First-principles data

Formula & Symmetry & System & Theory & Result \\
\hline
ZnNiTiO4 & Imma, #74 & - & r2SCAN+U & mean phonon frequency (Zn) 184 cm-1; mean phonon frequency (Ni) 228 cm-1; mean phonon frequency (Ti) 285 cm-1; mean phonon frequency (O) 452 cm-1 \\
CaNi2As2 & I4/mmm, #139 & - & r2SCAN & phonon-limited resistivity at 300 K 25.0 μΩ cm \\
enargite-type Cu3PS4 & - & - & r2SCAN & highest mode slope 7.0 cm-1/GPa; highest mode Gruneisen parameter 1.24; least Gruneisen parameter of modes from 50 cm-1 -0.1; bulk modulus 88 GPa \\
Ca4Hf4O11 & Pm, #6 & - & HSE06 & electronic permittivity 4.71; refractive index 2.17; birefringence 0.045; reflectance below the gap 0.136; electronic polarisability 33.6 Å³ per formula unit \\
ZnSiAsP & Cc, #9 & - & r2SCAN & static dielectric constant 11.9 \\
Sr2OI2 & Ibam, #72 & electrons in the conduction band & r2SCAN+SOC & highest power factor over relaxation time (300 K) 3.2 ×10¹⁰ W/(m K² s); highest power factor over relaxation time (600 K) 10 ×10¹⁰ W/(m K² s); highest power factor over relaxation time (900 K) 19 ×10¹⁰ W/(m K² s) \\
Cs5Au3H & I4/mcm, #140 & - & r2SCAN & vibrational free energy (50 K) 13 meV/atom; vibrational free energy (100 K) -2 meV/atom; vibrational free energy (200 K) -48 meV/atom; vibrational free energy (298 K) -105 meV/atom; vibrational free energy (600 K) -323 meV/atom; vibrational free energy (1000 K) -673 meV/atom \\
La2PN & P2/c, #13 & evaluated at temperature T = 600 K & r2SCAN & frequency below which heat is carried (50%) 38 cm-1; frequency below which heat is carried (90%) 127 cm-1 \\